HfO2 (Pca21), Mg on Hf's site next to Si on Hf's site, charge -3, spin 1/2, about C1 symmetry, nucleus: O with 3 Hf at 2.07 to 2.14 Å, 2.72 Å from the atom with the most spin / DFT-HSE06 (remark: the electron may be partly the host's own) / isotropic hyperfine interaction with the oxygen-17 nucleus -39.5 MHz / anisotropic part b of the ¹⁷O hyperfine interaction (A∥ = a_iso + 2b) -3.86 MHz / CQ(¹⁷O) -1.43 MHz / EFG asymmetry (Vxx − Vyy)/Vzz 0.89 / Voronoi spin population of the atom 0.045 electrons / l = 0 projected spin population in the atom's PAW sphere 0.004 electrons
beta-Ga2O3, magnesium–aluminum complex (Mg_Ga–Al_Ga), charge +1, spin 1, on the Ga site with 6 O at a mean 2.00 Å and the Ga site with 6 O at a mean 2.00 Å, about C1 symmetry, nucleus: O with 2 Ga at 1.86 to 1.87 Å and 1 Al at 1.88 Å, 5.12 Å from the atom with the most spin / DFT-HSE06 / isotropic hyperfine interaction with the oxygen-17 nucleus -5.20 MHz / anisotropic part b of the ¹⁷O hyperfine interaction (A∥ = a_iso + 2b) -4.96 MHz / CQ(¹⁷O) 5.87 MHz / EFG asymmetry (Vxx − Vyy)/Vzz 0.14 / Voronoi spin population of the atom 0.055 electrons / l = 0 projected spin population in the atom's PAW sphere 0.002 electrons